Simulation summary

monoclinic Au₅Fe [C2/m, no. 12] by PBEsol → volume per atom 16.3 Å^3/atom